Computed values

prereaction complex for gas-phase formation of PtH(CH3)Cl2(CO) from PtCl2(CO) and CH4 by oxidative addition (OA), singlet | PBE0-D3(BJ)//ωB97X-D3(BJ) (remark: not checked against measurements) | enthalpy at 298 K relative to the separated reactants -50.1 kJ/mol